With hybrid DFT (HSE06), we obtain for Cs₂MgBrCl₃ (Immm, no. 71) an E_form of -2.03 eV per atom.
Calculations on K2HfZrO6 (Cm) with DFT (r2SCAN) yield an E_form of -2.75 eV per atom.
With DFT (r2SCAN), we obtain for Pb₂Sn₂SeTe₃ (R3m, no. 160) an E_form of -0.42 eV per atom.
Calculations on the Mn-Fe-Co-Ni compound Mn₂Fe₁₀CoNi (Amm2, no. 38) with DFT-PBEsol (remark: doubtful) yield an E_form of 0.05 eV per atom.
Calculations on the Pt-Pd compound Pt₃Pd₇ (C2/m, no. 12) with DFT (r2SCAN) yield an E_form of -0.03 eV per atom.
With DFT (LDA), we obtain for Sr3AsSb (Pmmn) (remark: doubtful: it includes the strain energy of another functional's geometry) an E_form of -1.20 eV per atom.
Calculations on ordered Hg₀.₂₅Zn₀.₇₅Se (P3m1, no. 156) with DFT (LDA) (remark: doubtful: it includes the strain energy of another functional's geometry) yield an E_form of -0.51 eV per atom.
Calculations on vanadium molybdenum boride (VMoB₂) (Pmc2₁, no. 26) with DFT-PBEsol yield an E_form of -0.74 eV per atom.
With hybrid DFT (HSE06), we obtain for the Sr-Mg-Au-Ga compound SrMgAu₂Ga₂ (P-3m1, no. 164) (remark: doubtful: it includes the strain energy of another functional's geometry) an E_form of -0.60 eV per atom.
Calculations on HfZr₂Ni₄Ge₂Si₂ (Immm, no. 71) with r2SCAN+rVV10 yield an E_form of -0.85 eV per atom.
With DFT-PBEsol, we obtain for the Ti-Ni-Cu-Al compound TiNiCuAl (F-43m, no. 216) an E_form of -0.50 eV per atom.
With DFT-PBEsol, we obtain for the Ti-Pd compound Ti₃Pd₂ (P4/mmm, no. 123) an E_form of -0.46 eV per atom.